DFT results

With HSE06 + transition-state theory with r2SCAN prefactors, we obtain for interstitial hydrogen in low-density amorphous InGaZnO$_{4}$ (5.24 g/cm³) (structure 6, 168 atoms per cell) (remark: a learned potential made the glass; the activation energy is too high, to judge by measurements) a log₁₀(D / cm² s⁻¹) at 100 °C for E$_{F}$ = E$_{CBM}$, including trapping at q = -1 of -20.9, a log₁₀(D / cm² s⁻¹) at 200 °C for E$_{F}$ = E$_{CBM}$, including trapping at q = -1 of -16.8, a log₁₀(D / cm² s⁻¹) at 300 °C for E$_{F}$ = E$_{CBM}$, including trapping at q = -1 of -14.1 and a log₁₀(D / cm² s⁻¹) at 400 °C for E$_{F}$ = E$_{CBM}$, including trapping at q = -1 of -12.3.